Calculated properties

formula  space group  system  method  remark  hole mass (harmonic mean over directions) [m_e]
HZO  P-4m2, no. 115  ε_[110] = +2%, uniaxial  SCAN  doubtful  1.462
Ga2Al3P2As3  R3m, no. 160  ε_[1-100] = +1%, uniaxial  LDA  -  0.204
GeSi2O6  C222  at 9 GPa  GGA-PBEsol  doubtful  2.363
K2NbSbO6  Fm-3m, no. 225  -  AM05  doubtful  1.415